| Compound | Symmetry | System | Functional | Remark | Electron affinity [eV] |
|---|---|---|---|---|---|
| Cs₂InCrI₆(110) | #225 | d_slab = 16.6 Å | HISS | not the ground state; doubtful: the k-mesh, or the interpolation on it, may be too coarse | 5.13 |
| BaAuBiSe3 | P21/m | (010) surface, 6.4 Å film | WC | doubtful: the cells may differ in a second way, such as a distortion that only some of them made, so their differences needn't come from the stated change | 3.31 |